When the F-43m ScNiBi(110)/R-3m Sr3P2O8(01-12) heterojunction is calculated with r2SCAN+rVV10 with HSE06 band edges, the valence offset (film less substrate) is 4.42 eV and the conduction offset (film less substrate) is -2.91 eV.
We ran r2SCAN+rVV10 with HSE06 band edges on the R-3m B(01-12)/P4_2/mnm SnO2(100) heterojunction and found that its valence offset (film less substrate) is 3.59 eV and its conduction offset (film less substrate) is 2.79 eV.
When the R-3m B6As(01-12)/I-42d CuGaS2(101) heterojunction is calculated with r2SCAN+rVV10 with HSE06 band edges, the valence offset (film less substrate) is -0.407 eV and the conduction offset (film less substrate) is 0.801 eV.
When I4/mmm CsAuCl3(100) on R3m GeTe(11-20), fit 2 is calculated with r2SCAN+rVV10 with HSE06 band edges, the valence offset (film less substrate) is -0.870 eV and the conduction offset (film less substrate) is -0.736 eV.
We ran r2SCAN+rVV10 on the R32 Ni3S2(10-11)/Fm-3m VN(100) interface and found that its work of separation is 1.46 J/m², its shortest distance across is 2.04 Å and its contact potential is 0.866 eV.
When Ni(111) on Nb2O5(111) (B-type pentoxide structure) is calculated with r2SCAN+rVV10 with HSE06 band edges, the electron barrier is 0.604 eV.
When the P6_3mc CdSe(10-10)/Fm-3m SrS(100) heterojunction is calculated with r2SCAN+rVV10 with HSE06 band edges, the valence offset (film less substrate) is 0.728 eV and the conduction offset (film less substrate) is -1.23 eV.
We ran r2SCAN+rVV10 on Cu(001) on K-ended KMgF3(001) (cubic perovskite structure) and found that its spacing is 3.08 Å.
When the P6_3/mmc InSe(0001)/Fm-3m BaTe(100) interface is calculated with r2SCAN+rVV10, the work of separation is 0.294 J/m², the shortest distance across is 3.69 Å and the interface dipole is 0.328 eV.
When Mg3Zr in contact with a-HfO2 is calculated with r²SCAN (remark: a learned potential made the glass), the work function of the parted electrode is 3.39 eV.
When the Pm-3m SrTiO3(100)/I4/mmm BaO2(001) interface is calculated with r2SCAN+rVV10, the work of separation is 1.47 J/m², the shortest distance across is 2.05 Å and the interface dipole is 0.897 eV.
We ran r2SCAN+rVV10 on Dy3FeGe3 (#12) and found that its formation energy is -0.83 eV per atom.